Computed values

Experiment gives In2O3 (phase not stated) a Young's modulus of 160.03 GPa (film, 298 K, crystallised by plasma bombardment at -800 V bias, on glass, 30 nm indentation depth, nanoindentation). Within DFT (r2SCAN), bixbyite indium(III) oxide is found to have a shear modulus of 64 GPa and a Young's modulus of 172 GPa.
Within DFT (r2SCAN), the (010) face of trititanium pentoxide (Ti₃O₅) (C2/m) is found to have a surface energy of 0.93 J/m2.
Within DFT (r2SCAN), the (111̄) Ag₂MgHfO₄ surface (C2/c) is found to have a surface energy of 0.87 J/m2.
Within DFT (r2SCAN), Ag₂AuSc₂GaO₆ (P3̄m1) is found to have a volume of 13.2 Å³/atom.